Computed values

formula  space group  theory  result  experiment
Ba2SrAlO  P4/mmm  HISS  elastic constant C33 71.94 GPa; elastic constant C44 29.78 GPa; Poisson's ratio (Hill average) 0.238; longitudinal speed of sound in a polycrystal 3.984 km/s; transverse speed of sound in a polycrystal 2.335 km/s; elastic Debye temperature 245.3 K  -
zirconium monotelluride  P-6m2  DFT-PBEsol  elastic constant C33 205.6 GPa; elastic constant C44 114.4 GPa; Poisson's ratio (Hill average) 0.252; longitudinal speed of sound in a polycrystal 4.927 km/s; transverse speed of sound in a polycrystal 2.838 km/s; elastic Debye temperature 328.3 K  -
Pd2Si  P4/nmm  DFT-PBEsol  elastic constant C33 359.1 GPa; elastic constant C44 51.19 GPa; Poisson's ratio (Hill average) 0.359; longitudinal speed of sound in a polycrystal 5.384 km/s; transverse speed of sound in a polycrystal 2.526 km/s; elastic Debye temperature 348.5 K  Pd2Si (P-62m): Debye temperature 337 K (calorimetric, low-temperature specific heat)
BaGeP2  I-42d  DFT-PBEsol  elastic constant C33 53.06 GPa; elastic constant C44 19.39 GPa; Poisson's ratio (Hill average) 0.300; longitudinal speed of sound in a polycrystal 4.293 km/s; transverse speed of sound in a polycrystal 2.295 km/s; elastic Debye temperature 260.1 K  -
Ga2CuTi6  P-62m  DFT (r2SCAN)  elastic constant C33 195.3 GPa; elastic constant C44 84.32 GPa; Poisson's ratio (Hill average) 0.271; longitudinal speed of sound in a polycrystal 6.358 km/s; transverse speed of sound in a polycrystal 3.561 km/s; elastic Debye temperature 467.7 K  -
GaCrTaC  P-3m1  DFT-PBEsol  elastic constant C33 324.0 GPa; elastic constant C44 145.5 GPa; Poisson's ratio (Hill average) 0.267; longitudinal speed of sound in a polycrystal 5.801 km/s; transverse speed of sound in a polycrystal 3.272 km/s; elastic Debye temperature 467.6 K  -
La4PSe2S  I4/mmm  DFT-PBEsol  elastic constant C33 197.7 GPa; elastic constant C44 24.07 GPa; highest zone-centre vibration of the computed cell 244.1 cm⁻¹; energy of mixing from La4PSe3 and La4PS3 in the I4/mmm structure 12.28 meV/atom; Poisson's ratio (Hill average) 0.277; longitudinal speed of sound in a polycrystal 4.750 km/s  -
ZnPtSrBa  R3m  DFT-PBEsol  elastic constant C33 23.89 GPa; elastic constant C44 5.02 GPa; Poisson's ratio (Hill average) 0.331; longitudinal speed of sound in a polycrystal 2.421 km/s; transverse speed of sound in a polycrystal 1.217 km/s; elastic Debye temperature 125.8 K  -
PdRhLaSi2  I-4m2  DFT-PBEsol  elastic constant C33 212.1 GPa; elastic constant C44 89.38 GPa; Poisson's ratio (Hill average) 0.316; longitudinal speed of sound in a polycrystal 5.202 km/s; transverse speed of sound in a polycrystal 2.700 km/s; elastic Debye temperature 347.5 K  -
MgY2Ni  P4/mmm  DFT-PBEsol  elastic constant C33 58.70 GPa; elastic constant C44 35.01 GPa; Poisson's ratio (Hill average) 0.295  -
Ga2ZnPt2  P-3m1  hybrid DFT (HSE06)  elastic constant C33 271.8 GPa; elastic constant C44 48.16 GPa; Poisson's ratio (Hill average) 0.344  -
Al5W2  P4/mbm  DFT-PBEsol  elastic constant C33 410.4 GPa; elastic constant C44 58.27 GPa; Poisson's ratio (Hill average) 0.266; longitudinal speed of sound in a polycrystal 5.964 km/s; transverse speed of sound in a polycrystal 3.369 km/s; elastic Debye temperature 441.8 K  -
ordered Sr2.5Ca0.5Zn2  P4/mmm  DFT-PBEsol  elastic constant C33 40.58 GPa; elastic constant C44 18.16 GPa; Poisson's ratio (Hill average) 0.233; longitudinal speed of sound in a polycrystal 3.384 km/s; transverse speed of sound in a polycrystal 1.997 km/s; elastic Debye temperature 209.0 K  -
LaPdGe2Si  I4mm  DFT-PBEsol  elastic constant C33 151.6 GPa; elastic constant C44 57.57 GPa; Poisson's ratio (Hill average) 0.306; longitudinal speed of sound in a polycrystal 4.819 km/s; transverse speed of sound in a polycrystal 2.548 km/s; elastic Debye temperature 317.3 K  -
ZnNi2Y3  P4/mmm  DFT-PBEsol  elastic constant C33 116.8 GPa; elastic constant C44 35.32 GPa; Poisson's ratio (Hill average) 0.320; longitudinal speed of sound in a polycrystal 4.495 km/s; transverse speed of sound in a polycrystal 2.311 km/s; elastic Debye temperature 285.9 K  -
AgZr2Sc6  P-62m  DFT-PBEsol  elastic constant C33 117.5 GPa; elastic constant C44 33.92 GPa; Poisson's ratio (Hill average) 0.295; longitudinal speed of sound in a polycrystal 5.024 km/s; transverse speed of sound in a polycrystal 2.710 km/s; elastic Debye temperature 320.4 K  -
Zn5Hf4Sc  P4/mmm  DFT-PBEsol  elastic constant C33 147.3 GPa; elastic constant C44 84.19 GPa; Poisson's ratio (Hill average) 0.310; longitudinal speed of sound in a polycrystal 4.218 km/s; transverse speed of sound in a polycrystal 2.213 km/s; elastic Debye temperature 284.5 K  -
ordered Zr2CTe0.5Se0.5  P-6m2  DFT-PBEsol  elastic constant C33 292.6 GPa; elastic constant C44 131.0 GPa; Poisson's ratio (Hill average) 0.223; longitudinal speed of sound in a polycrystal 6.371 km/s; transverse speed of sound in a polycrystal 3.804 km/s; elastic Debye temperature 489.6 K  -
ZnPtHf  P-62m  hybrid DFT (HSE06)  elastic constant C33 191.5 GPa; elastic constant C44 77.88 GPa; Poisson's ratio (Hill average) 0.339  -
FrNbF6  R-3  DFT (r2SCAN)  elastic constant C33 32.99 GPa; elastic constant C44 1.75 GPa; Poisson's ratio (Hill average) 0.327; longitudinal speed of sound in a polycrystal 2.171 km/s; transverse speed of sound in a polycrystal 1.100 km/s; elastic Debye temperature 138.5 K  -
Mg3Y2  P4/mmm  DFT-PBEsol  elastic constant C33 63.38 GPa; elastic constant C44 41.74 GPa; Poisson's ratio (Hill average) 0.245; longitudinal speed of sound in a polycrystal 4.933 km/s; transverse speed of sound in a polycrystal 2.868 km/s; elastic Debye temperature 320.8 K  -
K3CdH5  I4/mcm  DFT-PBEsol  elastic constant C33 35.17 GPa; elastic constant C44 15.49 GPa; highest zone-centre vibration of the computed cell 1472 cm⁻¹; Poisson's ratio (Hill average) 0.214; longitudinal speed of sound in a polycrystal 3.741 km/s; transverse speed of sound in a polycrystal 2.258 km/s  -
NiPdHf2Si2  R3m  HISS  elastic constant C33 303.2 GPa; elastic constant C44 81.12 GPa; Poisson's ratio (Hill average) 0.283; longitudinal speed of sound in a polycrystal 5.451 km/s; transverse speed of sound in a polycrystal 2.998 km/s; elastic Debye temperature 387.0 K  -
Ti5InBi2  I4/mcm  DFT-PBEsol  elastic constant C33 192.7 GPa; elastic constant C44 38.87 GPa; Poisson's ratio (Hill average) 0.295; longitudinal speed of sound in a polycrystal 4.679 km/s; transverse speed of sound in a polycrystal 2.523 km/s; elastic Debye temperature 314.4 K  -